Computed values

r2SCAN predicts that the Li_i^{×} defect in manganese dioxide (space group Pnnm, #58) (24 atoms per supercell, pure elements as reference) (remark: doubtful: it includes the strain energy of another functional's geometry) has an E_f of -2.00 eV.

TM gives the Sr_i^{×} defect in SrCaSn (space group P31m, #157) (27 atoms per supercell, pure elements as reference) (remark: doubtful: it includes the strain energy of another functional's geometry) an E_f of 2.45 eV.

r2SCAN predicts that the Au_Ga^{×} defect in ScAuGa (space group P6_3/mmc, #194) (36 atoms per supercell, pure elements as reference) (remark: doubtful) has an E_f of 0.19 eV.

r2SCAN predicts that the Ta_Nb^{×} defect (next to 10 Co, 2 Cu, 3 Nb and 1 Ta) in TaNb3Co6Cu2 (space group Cm, #8) (36 atoms per supercell, pure elements as reference) has an E_f of -0.21 eV.

AM05 gives the Mg_i^{×} defect in Mg4Pd2Sn5 (space group P2/m, #10) (33 atoms per supercell, pure elements as reference) (remark: doubtful: it includes the strain energy of another functional's geometry) an E_f of 0.71 eV.

LDA predicts that the V_Ca^{×} defect in CaPtN (space group P4_2/mmc, #131) (24 atoms per supercell, pure elements as reference) (remark: doubtful: it includes the strain energy of another functional's geometry) has an E_f of 4.59 eV.

SG4 gives a neutral Al-on-Ga antisite (site 1 of 2) in InGa2Al5P8 (space group Pm) (32-atom cell, from the pure elements) an E_f of -0.29 eV.

PET-OMat-S (machine-learned potential) gives the Ge_Co^{×} defect (site 3 of 5) in FeCo14Ge (space group P4/mmm, #123) (32 atoms per supercell, pure elements as reference) an E_f of -0.42 eV.

LDA predicts that the V_Ga^{×} defect (site 6 of 6) in Ga6AlAs4Sb3 (space group P1, #1) (28 atoms per supercell, pure elements as reference) (remark: doubtful: it includes the strain energy of another functional's geometry) has an E_f of 2.73 eV.

LDA gives the H_i^{×} defect in YPd7Si2 (space group I4/mmm, #139) (30 atoms per supercell, pure elements as reference) (remark: doubtful: it includes the strain energy of another functional's geometry) an E_f of -0.46 eV.

PET-OMAD-S (machine-learned potential) predicts that the V_Sn^{×} defect in Zr5AlSn3 (space group P6_3/mcm, #193) (36 atoms per supercell, pure elements as reference) has an E_f of 3.71 eV.

HSE06 gives a neutral Mo-on-W antisite (site 3 of 3) in WMo (space group Amm2) (36-atom cell, Mo-rich) (remark: doubtful: it includes the strain energy of another functional's geometry) an E_f of 0.03 eV.